1. barium zinc indium oxide (Ba3Zn5In2O11) [F-43m]: DFT-HSE06 calculated VBM–CBM gap 3.4 eV